First-principles data

rhombohedral AuTaBr₆ (R3̄), pressurized to 8 GPa; GLLB-SC (remark: doubtful); orientationally averaged effective hole mass (harmonic average) 0.565 m₀
high-temperature CuCN, in the AgCN lattice; TASK; orientationally averaged effective hole mass (harmonic average) 3.151 m₀
triclinic C₄H₈N₁₀O₈ (P1̄), pressurized to 3 GPa; rVV10; orientationally averaged effective hole mass (harmonic average) 3.135 m₀
monoclinic C₁₄H₄S₁₂ (P2₁); mTASK; orientationally averaged effective hole mass (harmonic average) 1.384 m₀
orthorhombic SrTiO₃ (Amm2); DFT-r2SCAN (remark: doubtful); orientationally averaged effective hole mass (harmonic average) 1.153 m₀
orthorhombic Ag₃AsS₄ (Pmn2₁), +6.75% shear deformation between [100] and [010]; DFT-r2SCAN; orientationally averaged effective hole mass (harmonic average) 1.125 m₀; strain energy per atom 3.700 meV atom⁻¹; tangential stress 0.777 GPa
monoclinic Li₃VO₄ (P2/c), uniaxially strained by -3% along [010], zero transverse strain; DFT-PBEsol; orientationally averaged effective hole mass (harmonic average) 1.389 m₀; strain energy per atom 5.492 meV atom⁻¹; uniaxial tensile stress (negative in compression) -6.584 GPa
monoclinic Ca₂GeSe₄ (P2₁/m); WC; orientationally averaged effective hole mass (harmonic average) 0.466 m₀
orthorhombic Ag₂O₃ (Fdd2), (100)-plane biaxial strain: -2%; DFT-PBEsol; orientationally averaged effective hole mass (harmonic average) 2.660 m₀; strain energy per atom 5.628 meV atom⁻¹; half-trace of the in-plane stress tensor (compression negative) -3.485 GPa
tetragonal Ca₃SbBrCl₂ (P4/mmm); DFT (LDA); orientationally averaged effective hole mass (harmonic average) 0.337 m₀
monoclinic Ba₂LaTaO₆ (C2/m), uniaxially strained by +1% along [100], zero transverse strain; DFT-r2SCAN (remark: doubtful); orientationally averaged effective hole mass (harmonic average) 1.817 m₀
triclinic Na₂Ba₂UO₂S₄ (P1̄), +3.6% [001] uniaxial strain; DFT-r2SCAN; orientationally averaged effective hole mass (harmonic average) 1.514 m₀